{"compound": "Ge on Ta's site in amorphous TaC", "system": "mean over sites", "method": "RPBE on r2SCAN geometries", "remark": "not checked against measurements; a learned potential made the glass; sites were chosen for an easy hop of the host's atom", "jump barrier into an adjacent tantalum vacancy [eV]": 0.34}